Computed values

* cubic barium stannate: DFT (r2SCAN) (∂E_g/∂T)_V at T ≈ 300 K (fixed cell, r²SCAN phonons) -0.172 meV/K